Formula, Case, Theory, Result
gaseous Y(C17H29)(C8H8), "from the crystal with space group P21/c, 4 formula units per primitive cell", rev-vdW-DF2, dipole moment 2.05 D; mean distance between bonded yttrium and carbon atoms 2.578 Å
gaseous Pt(CH3)2CpBr, -, ωB97X-D3(BJ), dipole moment 5.18 D
gaseous Al(CH3CH(CH3)O)(CH3C(O)O)(CH3), -, ωB97X-D3(BJ), dipole moment 3.14 D
gaseous IrCp(NCMe), name: (acetonitrile)(cyclopentadienyl)iridium, ωB97M-V without VV10//ωB97X-D3(BJ), dipole moment 2.78 D
gaseous B(CH3)2(SCH3), -, ωB97X-D3(BJ), dipole moment 1.54 D
gaseous BI2CH3, -, ωB97X-D3(BJ), dipole moment 1.39 D
gaseous Ni(OOH)Cp, -, ωB97X-D3(BJ), dipole moment 2.47 D
gaseous Ru(PH2)Cp, -, ωB97X-D3(BJ), dipole moment 2.13 D
gaseous Ga(CH3)Cl2, -, ωB97X-D3(BJ), dipole moment 2.90 D
gaseous MoH(Si(OSiH3)3)Cp2, -, ωB97X-D3(BJ), dipole moment 4.59 D
gaseous SiCl2I2, -, ωB97X-D3(BJ), dipole moment 0.53 D
gaseous WO2F2, -, ωB97X-D3(BJ), dipole moment 1.66 D
gaseous Ru(NH2)2F3, -, ωB97X-D3(BJ), dipole moment 4.14 D
gaseous Ga(CH2CHCH2)(CH3)2, -, ωB97X-D3(BJ), dipole moment 0.37 D
gaseous Mn(PH2)Cp, -, ωB97X-D3(BJ), dipole moment 2.69 D
gaseous Ir(N(CH3)2)(cod), "cod: 1,5-cyclooctadiene", ωB97X-D3(BJ), dipole moment 0.50 D
gaseous Ni(Me-amd)2, "name: bis(N,N'-dimethylacetamidinato)nickel", ωB97M-V without VV10//ωB97X-D3(BJ), dipole moment 0.00 D
gaseous Mo((CH3)3CN)2Cl, -, ωB97X-D3(BJ), dipole moment 3.97 D
gaseous Sc(NH2NH)CpCl, -, ωB97X-D3(BJ), dipole moment 4.98 D
gaseous W(C2Me2)(CO)5, name: (2-butyne)pentacarbonyltungsten, ωB97M-V without VV10//ωB97X-D3(BJ), dipole moment 3.68 D
gaseous Ru((CH3)3CNH)(Me-amd)(CO)2, "Me-amd: N,N'-dimethylacetamidinate", ωB97X-V, dipole moment 3.53 D
gaseous V(NtBu)Cl3, name: (tert-butylimido)trichlorovanadium, ωB97M-V without VV10//ωB97X-D3(BJ), dipole moment 4.39 D
gaseous PtH(SiHCl2)(CH3)2(CO), -, ωB97X-D3(BJ), dipole moment 1.84 D
gaseous AlH(CH3)(NH2), -, ωB97X-D3(BJ), dipole moment 1.06 D
gaseous Nb(C5H15N2Si)2(NtBu)(NMe2) (C5H15N2Si has SMILES CN(C)[N-][Si](C)(C)C), "of the crystal in space group P21/c, Z = 4 (primitive cell), hypothetical packing adopted from the Ta analogue", rev-vdW-DF2, dipole moment 3.02 D; mean distance between bonded niobium and nitrogen atoms 2.108 Å